Simulation summary

We ran HSE06 on SrCdO2 in P4/mmm (on the lattice of SrCaO2) and found that its mean distance to the closest neighbouring atom is 2.495 angstrom and its average distance from the Cd site to its 6 nearest neighbors is 2.497 angstrom.